Compound & System & Theory & Remark & Reaction energy (from the separated reactants to the adsorbed products, with the surface annealed) [eV] \\
\hline
clean (0001) surface of ruthenium & reaction EtSH → C2H5S* + H* (by C-H scission; EtSH = ethanethiol), simulation cell cross-section 1.01 nm² & RPBE//r2SCAN+rVV10 & not checked against measurements & -0.60 \\